Simulation summary

Formula, Symmetry, System, Theory, Remark, E_C − E_D [eV]
ordered Sb2Se1.5S1.5, Pmc2_1, Al interstitial, a hydrogen-like model (on r2SCAN+rVV10's band mass), a hydrogen-like estimate, 0.00